First-principles data

According to r2SCAN+rVV10, MnTaSe4 (P2/m) has a magnetization of 0.34 T and a degree of spin polarisation at the Fermi energy of 60 %.
According to r2SCAN+U+rVV10, KCrSn2Cl8 (P-1) has a magnetization of 0.11 T.
At the r2SCAN level, YIrSi (P4/nmm) shows a magnetization of 0.045 T and a degree of spin polarisation at the Fermi energy of 17 %.
At the r2SCAN+U level, CeWO4Br (Pc) shows a magnetization of 0.10 T.